Within r2SCAN, MgB2C2 (P-3m1) is found to have a net moment of 0.00 μB per atom.